DFT results

Compound, Case, Functional, Remark, Result
"N2H4* on O-precovered Ru(10-15), 8.9 O nm⁻²", 1.35 nm² cell, rev-vdW-DF2, "this method missed its lab check on clean surfaces; the layer rearranges into a higher form than its reference, and a lower one may exist; the search may have missed a lower arrangement of the layer", adsorbate binding energy (negative = attractive) -2.18 eV; ΔE_ads relative to the clean surface (positive = weaker adsorption) -0.14 eV
SiH3Cl on the Si-terminated (10-12) surface of NbSi2 precovered with 16.9 Nb/nm², 1.53 nm² cell, rev-vdW-DF2, this method missed its lab check on clean surfaces; an adsorbed state may be short-lived; it may split as it lands; the layer has a lower arrangement that the search missed; the layer is metastable, adsorbate binding energy (negative = attractive) -2.45 eV